formula	system	method	smallest eigenvalue of the on-site force-constant matrix of H [eV/Å²]	intermediate principal value of the onsite force-constant tensor Φ_ii of the hydrogen atom [eV/Å²]	H self-force constant along the stiffest principal axis [eV/Å²]
ZnSe	H substituting for Se, relaxed off-site H configuration, +1 charge state	HSE06 hybrid DFT	1.4	2.1	4.9